First-principles data

HSE06 (relaxed in HSE06) + transition-state theory with r²SCAN prefactors gives H at an interstitial site in amorphous In-Zn oxide (In:Zn = 1:1 at. ratio) (realization no. 4 of the 162-atom cell) (remark: a learned potential made the glass; the activation energy is too high, to judge by measurements; corrected for the glass's own relaxation) a base-10 logarithm of the diffusivity prefactor D$_0$ in cm²/s in the +1 charge state, 100–400 °C of -2.1. HISS + transition-state theory with r²SCAN prefactors predicts that H at an interstitial site in amorphous Ga-Zn oxide (Ga:Zn = 1:2 at. ratio) (realization no. 1 of the 156-atom cell) (remark: a learned potential made the glass; the activation energy is too high, to judge by measurements) has a base-10 logarithm of the diffusivity prefactor D$_0$ in cm²/s in the +1 charge state, 100–400 °C of -1.4. HSE06 + transition-state theory with r²SCAN prefactors predicts that interstitial H in amorphous In-Ga-Zn oxide (In:Ga:Zn = 2:2:1) (168-atom sample no. 2) (remark: a learned potential made the glass; the activation energy is too high, to judge by measurements) has a base-10 logarithm of the diffusivity prefactor D$_0$ in cm²/s in the +1 charge state, 100–400 °C of -0.9. HSE06 (relaxed in HSE06) + transition-state theory with r²SCAN prefactors gives oxygen vacancy in amorphous In–Zn–O (In:Zn = 5:1) (realization no. 1 of the 174-atom cell) (remark: a learned potential made the glass; not checked against measurements) a base-10 logarithm of the diffusivity prefactor D$_0$ in cm²/s in the +2 charge state, 100–400 °C of -1.8.